Simulation summary

- ordered Ge$_{0.8}$Si$_{0.2}$ [C2/m, monoclinic]: DFT-PBE a 13.37 angstrom, lattice parameter b 4.036 angstrom, lattice parameter c 9.876 angstrom, mass density 4.564 g/cc, ⟨d$_{NN}$⟩ 2.446 angstrom, lattice parameter β (conventional cell) 119.5 deg
- NiPtCo [Imm2, orthorhombic], -1% (001) biaxial strain: DFT-PBE a 2.626 angstrom, lattice parameter b 3.594 angstrom, lattice parameter c 7.942 angstrom, mass density 13.85 g/cc, ⟨d$_{NN}$⟩ 2.555 angstrom, smallest first-neighbour distance of platinum 2.588 angstrom
- NiAgAsBr [R3m, rhombohedral], pressurized to 3 GPa: DFT-PBE a 3.495 angstrom, lattice parameter c 21.93 angstrom, mass density 6.901 g/cc, ⟨d$_{NN}$⟩ 2.492 angstrom, smallest first-neighbour distance of nickel 2.381 angstrom, longest center-to-vertex distance in the Ni coordination polyhedron 2.556 angstrom
- C40 TaSi$_2$: DFT-PBEsol a 4.770 angstrom, lattice parameter c 6.563 angstrom, mass density 9.136 g/cc, ⟨d$_{NN}$⟩ 2.569 angstrom; vs expt.: a = 4.784 Å (hexagonal), density = 9140 kg/m³ (C40)
- VGe$_2$Sb [R3m, rhombohedral], +1.2% (0001) biaxial strain: DFT-PBEsol a 3.679 angstrom, lattice parameter c 19.92 angstrom, mass density 6.784 g/cc, ⟨d$_{NN}$⟩ 2.583 angstrom, smallest first-neighbour distance of vanadium 2.530 angstrom, longest center-to-vertex distance in the V coordination polyhedron 2.799 angstrom
- BiTiBaKO$_6$ [F$\bar{4}$3m, cubic], pressurized to 12 GPa: DFT-PBE a 8.033 angstrom, mass density 6.781 g/cc, ⟨d$_{NN}$⟩ 2.134 angstrom
- Mo$_3$LiO$_4$ [Cmmm, orthorhombic], pressurized to 20 GPa: DFT-PBE a 6.087 angstrom, lattice parameter b 8.922 angstrom, lattice parameter c 2.672 angstrom, mass density 8.210 g/cc, ⟨d$_{NN}$⟩ 1.911 angstrom, mean Mo-site bond distance (CN = 6) 2.186 angstrom
- NaLiAsPN4 [I-4], +0.75% uniaxial strain along [001]: DFT-PBEsol a 4.936 angstrom, lattice parameter c 7.196 angstrom, mass density 3.635 g/cc, ⟨d$_{NN}$⟩ 1.821 angstrom, smallest first-neighbour distance of nitrogen 1.649 angstrom, longest center-to-vertex distance in the N coordination polyhedron 1.811 angstrom
- ordered Sn$_{0.5}$Ge$_{1.5}$SiN$_4$ [Pm, monoclinic], +2.4% (001) biaxial strain: DFT-r2SCAN a 8.127 angstrom, lattice parameter b 3.151 angstrom, lattice parameter c 8.004 angstrom, mass density 4.738 g/cc, ⟨d$_{NN}$⟩ 1.804 angstrom, smallest first-neighbour distance of tin 1.942 angstrom
- ordered Sn$_{0.25}$Si$_{0.75}$ [Fmm2, orthorhombic], -1.5% (010) biaxial strain: DFT-PBEsol a 3.961 angstrom, lattice parameter b 9.743 angstrom, lattice parameter c 10.01 angstrom, mass density 3.490 g/cc, ⟨d$_{NN}$⟩ 2.404 angstrom, smallest first-neighbour distance of tin 2.526 angstrom
- InPd$_5$As [P4/mmm, tetragonal], +3% (001) biaxial strain: DFT-PBEsol a 4.110 angstrom, lattice parameter c 6.751 angstrom, mass density 10.51 g/cc, ⟨d$_{NN}$⟩ 2.600 angstrom, smallest first-neighbour distance of palladium 2.513 angstrom, longest center-to-vertex distance in the Pd coordination polyhedron 2.906 angstrom; vs expt.: unstrained InPd5As (tetragonal, P4/mmm): a = 3.966, c = 6.931 Å
- Co$_2$Rh$_3$Nb$_3$ [Pbam, orthorhombic]: DFT-PBE a 5.493 angstrom, lattice parameter b 10.97 angstrom, lattice parameter c 3.904 angstrom